{"compound": "NiSnBi", "space_group": "R-3m", "method": "HSE06+D3(BJ)", "calculated bandgap energy [eV]": 0.0}
{"compound": "orthorhombic PbHg4SeTe4", "space_group": "Imm2", "method": "PET-OMat-S (machine-learned potential)", "mean atomic volume [Å³ per atom]": 38}
{"compound": "ScTiCu4", "space_group": "P4/mmm", "method": "GGA-PBEsol", "mean atomic volume [Å³ per atom]": 14}
{"compound": "triclinic Sr4PSbICl", "space_group": "P-1", "system": "P-1 order", "method": "HSE", "calculated bandgap energy [eV]": 2.0}
{"compound": "tetragonal Si13C", "space_group": "I-4m2", "method": "PET-OMat-S (machine-learned potential)", "min. optical phonon freq. at Γ (imag. as negative) [cm⁻¹]": 90.15}
{"compound": "rhombohedral Rb3TeO3F3", "space_group": "R3", "method": "HSE", "calculated smallest valence-to-conduction band gap at the same k-point [eV]": 4.609}
{"compound": "tetragonal CClN", "space_group": "I4mm", "system": "at 4 GPa", "method": "PBEsol+D3(BJ)", "calculated bandgap energy [eV]": 3.7}
{"compound": "monoclinic Cu2InAlO4", "space_group": "P2/m", "system": "at 3 GPa", "method": "HSE", "calculated smallest valence-to-conduction band gap at the same k-point [eV]": 2.750}
{"compound": "monoclinic AgAuCl4", "space_group": "C2/m", "method": "PET-MAD-S 1.6+D3(BJ) (machine-learned potential)", "min. optical phonon freq. at Γ (imag. as negative) [cm⁻¹]": -28.68}
{"compound": "CsFe2As2", "space_group": "I4/mmm", "method": "r²SCAN+SOC", "N(E) within ~0.2 eV of E_F [states/eV per atom]": 0.585, "max. atomic spin moment m_s [μ_B]": 1.415, "maximum magnitude of the site-projected orbital moment [μ_B]": 0.039}
{"compound": "cubic Laves phase LaAl2", "space_group": "Fd-3m", "method": "GGA-PBEsol", "mean atomic volume [Å³ per atom]": 22}
{"compound": "orthorhombic CrSCl", "space_group": "Pmmn", "system": "-1% biaxial strain in the (001) plane", "method": "rev-vdW-DF2", "⟨σ_∥⟩ (tension positive) [GPa]": -1.519}
{"compound": "monoclinic CoPtIr2Si4", "space_group": "Pm", "method": "GGA-PBEsol", "mean atomic volume [Å³ per atom]": 14}
{"compound": "trigonal CaBiPO6", "space_group": "P312", "method": "r²SCAN", "formation energy from the elements [eV atom⁻¹]": -2.0}
{"compound": "hexagonal PbHOBr", "space_group": "P6_3mc", "method": "TASK", "calculated bandgap energy [eV]": 4.5}
{"compound": "rhombohedral Pb3Sn2S2Te3", "space_group": "R3m", "method": "GGA-PBEsol", "mean atomic volume [Å³ per atom]": 29}